CH3C(O)2CC(CH2)O adsorbed on Mo(111) by RPBE//rev-vdW-DF2 (remark: the same calculation in rev-vdW-DF2 missed its lab check) -> formation energy (against CH4(g), H2O(g) and H2(g)) 5.23 eV
an isolated pair of neutral H and Rb atoms, lowest electronic state found, head-on collision, by centre-of-mass energy by scalar-relativistic PBE0 (remark: not checked against measurements) -> distance of closest approach (at 1 eV) 1.515 Å, distance of closest approach (at 3 eV) 1.346 Å, distance of closest approach (at 10 eV) 1.050 Å, distance of closest approach (at 30 eV) 0.762 Å, distance of closest approach (at 100 eV) 0.507 Å, distance of closest approach (at 300 eV) 0.3133 Å
bare Ru(0001) surface, reaction Ru(chd)(CO)3 → Ru(chd)(CO)2* + CO* (Ru(chd)(CO)3 = tricarbonyl(1,3-cyclohexadiene)ruthenium) at a full inhibitor layer of acetylacetone (enol) (bound by Hacac → C5H7O2* + ½ H2; 2.5 per nm²), 1.57 nm² supercell by optB88-vdW//r2SCAN+rVV10 (remark: not checked against measurements; the inhibitors move aside, over an unknown barrier; the top may be a constrained point on the way into the layer) -> transition-state energy (relative to the separated reactants) 0.37 eV, shift of the transition-state energy by the inhibitor (inhibited less uninhibited surface, each at its best site) 3.59 eV
tetragonal RuTa, at the r2SCAN equilibrium geometry by r2SCAN with spin–orbit coupling (remark: the lattice has imaginary phonons at 295 K in one or more functionals) -> product ρλ of resistivity and mean free path (constant mean free path, along a) 7.09 ×10⁻¹⁶ Ω m², product ρλ of resistivity and mean free path (constant mean free path, along c) 5.04 ×10⁻¹⁶ Ω m², product ρλ of resistivity and mean free path (constant mean free path, from the conductivity's mean over directions) 6.25 ×10⁻¹⁶ Ω m²
Cu (Fm-3m), interstitial B, under 1 bar each of B2H6 and H2, if no compound forms by PBEsol on rescaled r2SCAN geometries (remark: the same calculation in r2SCAN missed its lab check on heats of solution) -> log10 of the solubility in B atoms per host atom (100 °C) -16.2, log10 of the solubility in B atoms per host atom (400 °C) -6.7, log10 of the solubility in B atoms per host atom (800 °C) -2.2
β-Ga2O3 (C2/m), C on O's site, charge 0, at a 3-fold site of O, Cs symmetry, atom: the defect's C, with 1 O and 3 Ga as neighbours by r²SCAN -> single-atom (Einstein) wavenumber (stiffest axis, with all other atoms held) 791 cm-1, single-atom (Einstein) wavenumber (middle axis, with all other atoms held) 755 cm-1, single-atom (Einstein) wavenumber (softest axis, with all other atoms held) 565 cm-1
pair of neutral Ti and W atoms in vacuum, lowest-energy state found, with respect to the isolated atoms by scalar-relativistic CCSD(T) (remark: not checked against measurements; lacks spin-orbit coupling, which matters here; less sure, as one determinant describes the pair poorly) -> interaction energy (1.6 Å apart) 1.687 eV, interaction energy (1.8 Å apart) -1.714 eV, interaction energy (2 Å apart) -1.978 eV
an O vacancy in amorphous In-Ga-Zn oxide (In:Ga:Zn = 2:3:1), 174-atom sample no. 2 by r²SCAN (remark: a learned potential made the glass; not checked against measurements) -> mean energy over all O sites, relative to the most stable form found (charge +2, each only locally relaxed) 2.05 eV, standard deviation of the energy over all O sites (charge +2, each only locally relaxed) 0.79 eV
tetragonal (P42/nmc) ZrO2 with Gd on 6.25% of the cation sites and compensating vacancies on 1.56% of the O sites, clamped to the polar phase's (001) plane at -3% biaxial strain, in its own lowest orientation, one quasi-random Zr30Gd2O63 cell by HSE06 on r2SCAN+rVV10 geometries (remark: not checked against measurements; 4f levels left out) -> highest filled level relative to the polar Pca21 film's (aligned at the anions) -0.07 eV, lowest empty level relative to the polar Pca21 film's (aligned at the anions) 0.22 eV
dissociative attachment process e + NH2Cl → Cl + NH2⁻ in the gas phase by r2SCAN-D4//ωB97X-D3(BJ) (remark: not checked against measurements) -> thermochemical threshold energy at 0 K 1.92 eV
amorphous InZnO_x (In/Zn = 1/3), Zn atom (bonded to 4 O at 1.87 to 2.09 Å), pristine, quenched model 1 by HSE06 on r2SCAN geometries (remark: such values missed their lab check; a learned potential made the glass; the sign means little, as η is near 1) -> quadrupole coupling C_Q of ⁶⁷Zn -21.3 MHz
α-trisilicon tetranitride, Ir_Si center, substitutional on Wyckoff letter c (multiplicity 6), nitrogen coordination number 4, mean neighbour distance 1.74 Å by DD-RSH-CAM -> lowest stable charge -5 e
am-InGaZnO4, O atom (neighbours Ga at 1.92 Å (which has 4 O), Zn at 1.98 Å (5 O), In at 2.23 Å (5 O), In at 2.35 Å (5 O); 2.49 Å from the defect) at interstitial H (charge -1; as H on metal; nearest metals In at 1.9 Å, Ga at 2.0 Å, Zn at 2.6 Å, Ga at 3.1 Å and Zn at 3.4 Å) by LAK ΔSCF on r2SCAN geometries (remark: not checked against measurements; a learned potential made the glass; usually not the lowest form at this charge; without the cell's charged background, about 0.2 eV higher per unit of positive charge) -> core-level O 1s binding-energy shift (relative to its element's mean in the defect-free film) -0.46 eV
ZrCl4 on a free-standing MoS2 monolayer, undissociated, 0.72 molecules/nm² by ωB97M-V//r2SCAN+rVV10 (remark: not checked against measurements) -> adsorption energy (negative if bound) -0.55 eV
germanium (Ge) (No. 227), (111) intrinsic stacking fault, εzz = −3% (z ∥ plane normal), enthalpy at the corresponding fixed σzz, repeat distance 45 Å by HSE06 on r2SCAN geometries (remark: not checked against measurements) -> computed band gap without the fault 0.342 eV
SiH3N(CH3)2(a) → SiH2N(CH3)2(a) + H(a) on the Si-terminated (10-12) face of NbSi2 by RPBE//rev-vdW-DF2 (remark: not checked against measurements) -> reaction energy (each species adsorbed separately) -0.49 eV
SnS2 bilayer with antiparallel layers shifting laterally from AbC AcB to AbC BaC stacking order, strain: -4% biaxial, stacking order: bottom → top, anions: uppercase by rev-vdW-DF2 (remark: the same calculation in r2SCAN+rVV10 missed its lab check; sensitive to the choice of valence shells) -> width of a shear domain wall (Frenkel-Kontorova model) 4.06 nm
amorphous 3:2:1 indium-gallium-zinc oxide, O atom (bonded to 3 In and 1 Ga; 3.46 Å from the defect) at an O vacancy (charge +2; the missing O was bonded to 2 In and 2 Ga; nearest metals In at 2.2 Å, Ga at 2.2 Å, Ga at 2.3 Å, In at 2.4 Å and In at 3.0 Å) by HSE06 on r2SCAN geometries (remark: such values missed their lab check; a learned potential made the glass; includes a lasting rearrangement of the glass) -> quadrupole coupling C_Q of ¹⁷O -1.43 MHz
SiCl2N(C(CH3)(NCH(CH3)2))(CH(CH3)2) adsorbed on Co/Si-terminated CoSi(100) by rev-vdW-DF2 (remark: this method missed its lab check) -> formation energy (against CH4(g), NH3(g), SiH4(g), HCl(g) and H2(g)) 2.19 eV
4H-carborundum, Sc_Si center, lowest-energy structure taken separately for each charge by HSE06 (remark: not checked against measurements) -> relaxation volume (charge 0) 9.2 Å³, slope of the formation energy with tensile biaxial strain in the (001) plane (charge 0) -282 meV/%, slope of the formation energy with tensile strain under uniaxial stress along [100] (charge 0, minimum over orientations) -118 meV/%, slope of the formation energy with tensile strain under uniaxial stress along [100] (charge 0, maximum over orientations) -108 meV/%
H-covered AlN(0001) with a 2×2 N-adatom reconstruction, reaction AlCH3(g) → AlCH3* (adsorption of a growth species), 1.00 nm² surface cell by ωB97M-V//r2SCAN+rVV10 (remark: not checked against measurements; a bond of the slab itself opens) -> adsorption energy (negative if bound) -2.33 eV
gas-phase reaction [GaFCl2]2 → 2 GaFCl2 by PBE0-D3(BJ) -> dissociation enthalpy at 298 K 150.0 kJ/mol, reaction entropy at 298 K and 1 bar 192 J/(mol K)
bare CoSi2(111), ending in a Si-Co-Si trilayer, Se atom (bonded to 2 H, and to Co of the surface) of intact adsorbed H2Se, coverage 0.91 per nm² by PBEsol ΔSCF on r2SCAN+rVV10 geometries (remark: not checked against measurements; at best metastable, as a reacted form is lower) -> core-level Se 3d5/2 binding-energy shift (relative to Se bonded to 2 H in gaseous H2Se, after adding the adsorbate-free surface's work function) -1.17 eV
amorphous SiO2 with 4.1 OH per nm², N atom (in C4H12NSi; bonded to H, C and Si; accepting an H bond from O) of the adsorbed product of the step O-H* + SiH2(NHtBu)2 → O-SiH2(NHtBu)* + tBuNH2, coverage 0.69 per nm² by r2SCAN+rVV10 (remark: one small patch, and a learned potential made the glass; the surface is metastable, as it has a lower form; the product may have lower forms) -> bond length N-H 1.02 Å, bond length N-C 1.50 Å, bond length N-Si 1.75 Å, hydrogen-bond length from H to its acceptor (accepted from O) 1.73 Å, height above the adsorbate-free surface's top heavy atom -0.1 Å
amorphous 5:1:3 indium-gallium-zinc oxide, O atom (bonded to 3 In and 1 Zn; 2.96 Å from the defect) (the lower in coupling of 2 such) at an O vacancy holding one H (charge -1; as H on metal; the missing O was bonded to 1 Ga and 2 Zn; nearest metals In at 1.6 Å, In at 1.8 Å, Zn at 1.9 Å, Zn at 3.5 Å and In at 3.6 Å) by LAK on r2SCAN geometries (remark: such values missed their lab check; a learned potential made the glass; it may ionize in a larger cell; metals trap two of the electrons, and in HSE06 such forms are almost never as stable as charge +1) -> quadrupole coupling C_Q of ¹⁷O 0.76 MHz
amorphous InZnO_x (In/Zn = 1/2), In atom (neighbours O at 2.04, 2.11, 2.16 and 2.29 Å; nearest metal Zn at 2.83 Å; 2.13 Å from the defect) with the most spin in its sphere at an O vacancy (charge +1; the missing O was bonded to 4 In; nearest metals In at 1.9 Å, In at 2.1 Å, In at 2.5 Å, Zn at 2.9 Å and In at 2.9 Å) by LAK on r2SCAN geometries (remark: not checked against measurements; a learned potential made the glass; it may ionize in a larger cell; the isotropic part lacks core polarization; this form is never the stable one in HSE06) -> isotropic ¹¹⁵In hyperfine coupling 1900 MHz, principal ¹¹⁵In hyperfine value (smallest in size) 1834 MHz, principal ¹¹⁵In hyperfine value (middle in size) 1840 MHz, principal ¹¹⁵In hyperfine value (largest in size) 2026 MHz
bare NiSi(010), in the setting Pnma, whose b is the shortest axis, intact adsorbed benzene, coverage 0.89 per nm² by r2SCAN on r2SCAN+rVV10 geometries (remark: the thin slab distorts; the surface is metastable, as it has a lower form) -> work function with the adsorbate 3.86 eV
SiBr2I2* → SiBrI2* + Br* on the Si-terminated tetragonal WSi2(112) surface by rev-vdW-DF2 (remark: this method missed its lab check) -> energy of the transition state relative to the gas-phase reactant -1.07 eV
outward diffusion of H at the Al(111) surface, 2.0 H atoms/nm², from its most stable site 2.15 to 4.3 Å deep to that up to 2.15 Å deep by BEEF-vdW on rescaled rev-vdW-DF2 geometries -> overall barrier (without zero-point energy) 0.33 eV
gas-phase reaction CH3CH2SH + Si(O)(OSiH3)3 → CH2CH2SH + Si(OH)(OSiH3)3, second reactant: a molecular model of a non-bridging oxygen, which is an Si-O radical; surface modeled: silica by transition-state theory with Eckart tunneling on PW6B95-D3(BJ)//ωB97X-D3(BJ) (remark: not checked against measurements; overstated, as the saddle lies below the reactants) -> log10 of the rate constant in cm³ molecule⁻¹ s⁻¹ (100 °C, high-pressure limit) -13.8, log10 of the rate constant in cm³ molecule⁻¹ s⁻¹ (200 °C, high-pressure limit) -14.5, log10 of the rate constant in cm³ molecule⁻¹ s⁻¹ (300 °C, high-pressure limit) -14.8, log10 of the rate constant in cm³ molecule⁻¹ s⁻¹ (400 °C, high-pressure limit) -15.1
monoclinic ZrO2 (P21/c), vacancy of Zr, net spin 0 μB at charge -2 and 1 μB at charge -3, in a metastable form at charge -2 by r²SCAN (remark: one charge is never the lowest (negative U); from an extrapolated curve; such values missed their lab check) -> relaxation energy (charge -2, from the geometry of charge -3) 2.56 eV, relaxation energy (charge -3, from the geometry of charge -2) 4.02 eV
gas-phase ion-pair formation e⁻ + BCl(NMe3) → B(NMe3)⁺ + Cl⁻ + e⁻ by B2GP-PLYP-D3(BJ)//ωB97X-D3(BJ) (remark: not checked against measurements) -> thermochemical threshold energy at 0 K 6.43 eV